First-principles data

Task: estimate the r²SCAN+rVV10 result for the etch step *Al + *OH + HF(g) + H2O(g) → *Al-F + H2O(g) + H2O(g) (HF turning OH into H2O, with H2O as the proton's relay) on hydroxyl-covered alpha-Al₂O₃(0001) with 15.3 OH groups per square nanometer in bridging positions (in-plane supercell area: 1.37 nm2) (remark: not checked against measurements; a better way to the gas may need less; a lower path may exist; a surface atom is also pulled from its site).
Answer: overall barrier height with desorption, max(Ej − Ei) for state j after state i 3.30 eV